DFT (LDA) gives tetragonal PbSr3Te4 [P4/mmm] a volume of 34.2 Å³ per atom. DFT (LDA) predicts that tetragonal Cu2BaSiS4 [I-42m] has a volume of 19.8 Å³ per atom. Stillinger-Weber (force field) gives trigonal HgZnTe2 [P3m1] (+3% biaxial strain in the (11-20) plane) a volume of 31.7 Å³ per atom. AM05 predicts that rhombohedral BiOsBa2O6 [R-3] (at 1.5 GPa) (remark: not the ground state) has a volume of 15.1 Å³ per atom. DFT (r2SCAN) gives InAl2NAs2 [Immm] (remark: doubtful: it relaxed to a cell whose proportions differ from the given one's by over 8%) a volume of 16.0 Å³ per atom. PET-OMat-S (machine-learned potential) predicts that orthorhombic Sn3NiLa2 [Pmm2] has a volume of 27.2 Å³ per atom. vdW-DF3-opt1 predicts that trigonal Cu2Mg2Ba3As4 [P-3m1] has a volume of 25.4 Å³ per atom. PET-OMat-S (machine-learned potential) gives Ag3BiS2Te2 [C2] a volume of 29.8 Å³ per atom. r2SCAN+SOC gives hexagonal Au5Y [P6/mmm] a volume of 20.1 Å³ per atom. DFT-PBEsol predicts that trigonal ZrMg [P-3m1] has a volume of 22.5 Å³ per atom. DFT-PBEsol gives cubic InAgCa2 [Fm-3m] a volume of 25.8 Å³ per atom. MACE-MPA-0 (machine-learned potential) gives orthorhombic CuIr2Y2 [Immm] a volume of 19.9 Å³ per atom.